DFT results

With r2SCAN, we obtain for arsenic at a substitutional site (AsFe) in hcp Fe (1 in 36) an electronic density of states near the Fermi level (within about 0.4 eV) of 0.924 states/eV per atom, an electron spin polarization in an energy window around EF of -68.89 %, a total spin moment ms of the cell of 96.77 μB and a largest on-site spin moment of 2.912 μB. Calculations on HfTi3CN3 (Amm2) with r2SCAN+SOC yield an electronic density of states near the Fermi level (within about 0.4 eV) of 0.352 states/eV per atom.